First-principles data

Calculations on the (001) surface of NbGeSb in P4/nmm with r²SCAN yield a r2SCAN molecular adsorption energy of NH3 of -0.22 eV. Calculations on Sc6Fe2In intermetallic in Immm with r²SCAN yield a net spin moment of 0.15 μ_B/atom. Calculations on Y3Ni6Sn5 intermetallic in Immm (element: Sn) with r2SCAN, calibrated yield a ¹¹⁹Sn Mössbauer isomer shift of 1.67 mm/s. Calculations on Ag3NSeO3 in R3c with r2SCAN+rVV10 yield a net spin moment of 0.00 μ_B/atom.